[HSE06 + spin-orbit coupling] triclinic C11H16N2O6Zn [P1], CB electrons (remark: The electrons are so heavy that they may hop rather than move in bands, which the calculation assumes): Seebeck coefficient (1e+18 cm⁻³ doping, 900 K) = -758 μV K⁻¹, Seebeck coefficient (1e+19 cm⁻³ doping, 900 K) = -560 μV K⁻¹, Seebeck coefficient (1e+20 cm⁻³ doping, 900 K) = -360 μV K⁻¹, Seebeck coefficient (1e+21 cm⁻³ doping, 900 K) = -151 μV K⁻¹